monoclinic In₆N₂P₃Sb [Pm] was studied in r2SCAN, where its ΔHf equals -0.1 eV atom⁻¹.